First-principles data

At the DFT-LDA level, Gd,Ge-codoped m-HfO2 (P21/c), 12.5% Gd and 6.25% Ge per cation site, compensating V_O on 3.12% of O sites (fully relaxed, single Hf26Gd4Ge2O62 SQS) (remark: a more distorted form of the stress-free monoclinic phase is lower) shows a mean static k value at fixed strain of 17.1, a lowest principal clamped static permittivity ε^S of 15.0, an intermediate principal value of the clamped static dielectric tensor of 17.4 and a highest principal static relative permittivity at constant strain of 18.9.
At the ωB97M-V/SMD//B3LYP-D4 level, the splitting of the Si–O linkage of Si(OSiH3)2(NH2)-OSiH3 (a molecular model of silicon oxynitride) by the OH⁻ anion in aqueous media (with 3 extra explicit water molecules and 1 M etchant, via an associative route) (remark: this method missed its lab check) shows a free energy of activation ΔG_act (25 °C, max. rise from reactants or any prior minimum) of 44.8 kJ mol⁻¹, a lg(k/s⁻¹) per bond from Eyring theory at 25 °C and c(etchant) = 1 mol/L of 4.9 and a log_10 of the per-bond second-order Eyring rate constant (M⁻¹ s⁻¹) at 25 °C in the dilute limit of 4.9.
According to a collision-limit estimate on PBE0-D3(BJ), the gas-phase reaction Mg(acac)2(thf) → Mg(acac)2 + THF (acac: acetylacetonato, thf: tetrahydrofuran) (remark: not checked against measurements) has an upper limit of log10 k∞ (k∞ in s⁻¹) at 200 °C of 12.9.
At the B2GP-PLYP-D3(BJ)//ωB97X-D3(BJ) level, the fragmentation of an isolated B(NH2)3 molecule into B(NH2)2⁻ and NH2 upon electron attachment (remark: not checked against measurements) shows a minimum energy thermochemically required for the reaction at 0 K of 5.31 eV.
At the non-spin-polarized r2SCAN+rVV10//rev-vdW-DF2 in VASP level, the reaction IrCl3* + B* → IrCl2* + BCl* on Ir(111) (remark: the same calculation in rev-vdW-DF2 missed its lab check; these minima needn't be the lowest) shows a forward E_b with the local minimum just ahead of the TS on the path as initial state of 0.607 eV and a transition-state energy relative to the local minimum just after it on the reaction path of 1.344 eV.
At the r2SCAN+rVV10//rev-vdW-DF2 level, the reaction Mo(N(CH3)2)2(NH)* → Mo(HN(CH3)2)(N(CH3)2)N* on Mo/N-terminated β-Mo2N(001) (remark: this method puts whole depositions too far uphill) shows an energy change of the surface reaction, each species adsorbed on its own of 0.48 eV.
At the r2SCAN on HSE06 geometries level, Cu_Si in diamond cubic Si (q = 0, S = 1/2, approximate Cs symmetry) (remark: not the lowest state that a search found; not HSE06's ground state; may be spin-contaminated; sensitive to the k-mesh) shows a total spin population on the Cu atoms of 0.17 electrons and a total spin population on the Si atoms of 0.83 electrons.
At the r2SCAN+rVV10 level, the reaction PH2* + H* → PH* + H2(g) (elimination from an adsorbed fragment; the group's H leaves with the other site's H) at the two atoms of one dimer (Ge-PH2 and Ge-H) on H/Si(001)-(2×1), H-covered everywhere but the reaction site (periodic surface cell, 2.36 nm²) (remark: not checked against measurements) shows an E_rxn to the isolated products, best site sampled of 1.09 eV.
According to r2SCAN on r2SCAN+rVV10 geometries, a surface Ru atom (bonded to 9 Ru, and to 2 C and Ru of the adsorbate; 0.2 Å above the adsorbate-free surface's top heavy atom; one of 3 alike) beside intact adsorbed tricarbonyl(2,3-dimethylbutadiene)ruthenium on pristine ruthenium (0001) substrate (surface coverage 0.99 nm⁻²) (remark: at best metastable, as a reacted form is lower) has a ground-state Bader charge of Ru of 0.12 e, an atoms-in-molecules (AIM) charge on Ru with the core vacancy present and its charge counted of -0.17 e and a max–min spread in initial-state Ru 3d5/2 chemical shifts among like atoms of 0.07 eV.
At the RPBE on r2SCAN+rVV10 geometries level, one K atom on free-standing graphene with a 21.8° tilt boundary of pentagons and heptagons (remark: the same calculation in r2SCAN+rVV10 missed its lab check) shows a binding energy at the most stable site, relative to the free atom (positive = bound) of 1.32 eV, an E_TS − E_free atom for penetration through the sheet of 11.69 eV, a most favorable site energy, adatom on the perfect sheet as reference of -0.43 eV and an E_TS for penetration vs. adatom on the pristine sheet of 12.58 eV.
According to a mean-field microkinetic model on rev-vdW-DF2 (worse than guessing on published processes), thermal-mode ALD of TaSi2, step 1 TaF5, step 2 Si2Cl6, step 3 H2, on the Si-terminated TaSi2(10-12) growth surface (doses: 10 Pa for 2 s then 100 Pa for 10 s then 100 Pa for 10 s, with 5 s purges) (remark: this model missed its lab check; some by-products' volatility is assumed; no growth of TaSi2; that may be false, as this functional puts deposition too far uphill) has a net GPC (Si, 300 °C) of 0.060 atoms/nm² and a net GPC (Ta, 300 °C) of 0.10 atoms/nm².
At the r2SCAN+rVV10//rev-vdW-DF2 level, Ta(cyclo[CCHCHCHCH]) adsorbed on N-terminated ε-TaN(10-11) (remark: the same calculation in rev-vdW-DF2 missed its lab check) shows a formation energy referenced to solid Ta and gas-phase CH4 and H2 of 5.05 eV.